Q: What does PET-MAD (a learned potential) give for Si hopping along Si⁰-Si³⁺-O at a Si(001)/SiO2 interface, model A (entry 5: Si-Si 2.33 Å, Si-O-Si 131°)?
A: The form. energy w.r.t. the atom in c-Si is 3.60 eV and the migration barrier is 1.40 eV.